First-principles data

Crystal  Symmetry  System  Method  Remark  Result
Co  Fm3̄m  atomic nitrogen adsorbed on the (111) surface, unreconstructed, with the B step (close-packed, with a triangular microfacet), on the vicinal (332) surface with terraces 11.3 Å wide, one N per 7.3 Å of step, with N in the terrace's middle, in an hcp hollow, bonded to 3 Co of the terrace  PBEsol  -  height h above the ideal (unrelaxed) terrace 0.96 Å; shortest N-Co interatomic distance 1.74 Å
amorphous ternary oxide containing indium and zinc in a mole ratio of 5 to 1  -  O atom (bonded to 3 In; 3.01 Å from the defect) at interstitial H (charge +1; as a hydroxyl; nearest metals In at 2.6 Å, In at 2.8 Å, In at 2.9 Å, In at 2.9 Å and In at 3.1 Å)  LAK on r2SCAN geometries  such values missed their lab check; a learned potential made the glass  ¹⁷O QCC (C_Q) 5.16 MHz